DFT results

formula & symmetry & method & mixing energy relative to Ga$_2$NAs and Ga$_2$PAs in the Pmc21 structure [meV atom⁻¹] \\
\hline
monoclinic Ga$_4$PNAs$_2$ & Pm & GAM & 40.07 \\